DFT results

When the (4-1-30) surface of Co (P63/mmc) (unreconstructed, terrace ending in a close pair of planes, vicinal to (10-10), second lowest-energy edge termination in PBEsol, whose least coordinated atom is Co with 5 neighbours) is calculated with LDA on rescaled PBEsol geometries (remark: not checked against measurements), the E_vac − EF is 4.77 eV. Experiment gives Co (phase not stated) a work function of 5 eV (clean surface in vacuum).

We ran r2SCAN+rVV10 on rescaled PBEsol geometries on a (465) slab of Pt (Fm-3m) (off-cut from (111), not reconstructed) (remark: not checked against measurements; run without spin, though a magnetic state lies lower) and found that its E_vac − EF is 5.66 eV. In the lab, Pt (Fm-3m) shows a work function of 5.36 eV (average value).

We ran DFT (r2SCAN) on cleavage along a (111) plane doped with La at Ir sites in Ir (Fm-3m) (Γ_La = 3.91 nm⁻² (1 per 4 primitive 2D cells), cell charge q = 0, cut between atomic planes spaced by 2.22 Å, post-cleavage state with La on the geometry-optimized surface) (remark: r2SCAN probably overstates the clean faces' magnetism) and found that its E_vac − EF (of the face with La) is 2.19 eV.